DFT results

## PbCuP2O7 [P21/c]
r2SCAN results
RMS atomic displacement (P, a axis, 298 K): 0.081 Å
root-mean-square displacement of phosphorus atoms along b at 298 K: 0.071 Å
root mean square atomic displacement (P, ∥ c, 298 K): 0.072 Å
RMS atomic displacement (O, a axis, 298 K): 0.107 Å
root-mean-square displacement of oxygen atoms along b at 298 K: 0.095 Å
root mean square atomic displacement (O, ∥ c, 298 K): 0.097 Å